At the HSE06 level, a vacancy of Si next to interstitial O in diamond cubic Si in Fd-3m (charge +1, spin 1/2, about C2v symmetry, nucleus: Si with 4 Si at 2.35 to 2.37 Å, 3.63 Å from the atom with the most spin, mean of 4 alike) shows a net unpaired spin inside the atomic Voronoi polyhedron of 0.016 electrons, an atomic s spin population ρs (PAW sphere) of 0.002 electrons, a p contribution to the site's PAW-sphere spin magnetisation of 0.004 electrons and an integrated d spin density inside the atomic PAW sphere of 0.001 electrons.
According to r²SCAN, a Ga atom (bonded to 4 O; 3.65 Å from the defect) at an O vacancy holding one H (charge -1; as H on metal; the missing O was bonded to 2 Ga and 1 Zn; nearest metals Zn at 1.5 Å, Ga at 1.7 Å, Ga at 2.1 Å, In at 3.3 Å and In at 3.8 Å) in amorphous InGaZnO4 of low density (5.24 g/cm³) (remark: not checked against measurements; a learned potential made the glass; metals trap two of the electrons, and in HSE06 such forms are almost never as stable as charge +1; without the cell's charged background, about 0.2 eV higher per unit of positive charge; with the core hole its sign may differ) has an initial-state Ga 1s core-level binding energy shift relative to the Ga average in the defect-free film of -0.07 eV and a Ga 1s binding energy shift without final-state effects, relative to the same atom in the absence of the defect of -0.33 eV.